Computed values

formula; system; theory; R(Si-Si) in the transition-state geometry, new bond [angstrom]; transition-state interatomic distance of the Si–H bond made in the reaction [angstrom]; R(H-H) in the transition-state geometry, new bond [angstrom]; length of the shortest of 3 scissile Si–H bonds in the TS geometry [angstrom]; TS bond length r(Si–H), longest of 3 bonds broken in the reaction [angstrom]; lower limit of the transition-state imaginary frequency [cm-1]
H-covered 3C-SiC(001) 2×1 surface; "reaction SiH4(g) + H* → SiH3* + H2(g) (exchange with a surface group; the molecule's Si atom gives one of its own H atoms to the leaving group, and takes the surface's) at a surface Si atom, 1.52 nm² supercell"; r2SCAN+rVV10; 3.76; 2.91; 1.14; 1.49; 1.65; 1039